DFT results

Formula	Symmetry	Case	Method	Result
NiFe	P-6m2	(11-20) surface, 4.9 Å film	GGA-PBEsol	electron work function 4.38 eV
Zr3Ru3VSi2	P-62m	(10-10) surface, 11.5 Å film	GGA-PBE	nearest-neighbor distance averaged over all atoms 2.590 angstrom; separation of the film's two opposite outermost atomic planes 10.39 angstrom; smallest interatomic separation 2.481 angstrom
Nb2W	Fmmm	(001) surface, 6.9 Å film	PET-MAD-S 1.6 (machine-learned potential)	surface energy 2.21 J/m²
Bi2Te3	R-3m	sheet, 3 layers	PBE+D3(BJ)	harmonic average of the effective mass of holes over crystal directions 0.309 m0